Calculated properties

With RPA@r2SCAN, we obtain for SrCa2SSe2 (Immm) an energy of mixing from Sr3SSe2 and Ca3SSe2 in the Immm structure of 13.06 meV/atom.
With revTPSS, we obtain for CaSr2SSe2 (C2/c) (remark: doubtful: it includes the strain energy of another functional's geometry) an energy of mixing from Sr3SSe2 and Ca3SSe2 in the Immm structure of 12.50 meV/atom.